Calculated properties

We ran HSE06 ΔSCF on r2SCAN+rVV10 geometries on a surface Zr atom (bonded to 6 O, and to O of the adsorbate; 1.8 Å below the adsorbate-free surface's top heavy atom) beside reacted MeSO3H (split into CH3O3S (on Zr) and H (on O)) on surface-hydroxylated m-ZrO2(-111) (4.5 OH_br/nm²) (coverage 0.75 per nm²) (remark: its lab check passed, but had no case like this; other products may be lower; less sure for a transition metal in a compound) and found that its Zr 3d5/2 CLS relative to the substrate component is 0.18 eV.